Computed values

- gas-phase reaction Si(tBu)4 → Si(tBu)3 + tBu: PBE0-D3(BJ) Si-C distance to the leaving ligand in the reactant 1.960 Å, total Wiberg-Mayer bond order to the leaving ligand 0.85, relaxed force constant of the bond that breaks 202 N/m, Bader charge on the leaving ligand in the reactant -0.67 e, electronic dissociation energy to unrelaxed fragments 362 kJ/mol